water-induced Si–Si backbond rupture in an aqueous medium at a Si(100) site modeled as SiH2-Si on an edge of a Si10 cage with H termination, 3 further explicit waters, in pure water, direct path with no adduct by ωB97M-V/C-PCM//B3LYP-D4 (remark: this method missed its lab check; rough, as its top isn't a saddle) => overall free-energy barrier ΔG‡ (25 °C, largest climb from the reactants or any earlier minimum) 133.6 kJ/mol, log10(k_Eyring/s⁻¹) per bond at 25 °C in pure water -10.6
α-alumina, Ga_Al, charge +1, spin 1/2, about C1 symmetry, nucleus: Ga with 5 O at 1.83 to 2.04 Å, part of the defect, 2.4 Å from the atom with the most spin by PBEsol on HSE06 geometries (remark: the isotropic part lacks core polarization) => isotropic hyperfine parameter a(⁶⁹Ga) -27.7 MHz, axial hyperfine coupling constant b of ⁶⁹Ga (with A∥ = a + 2b) 1.57 MHz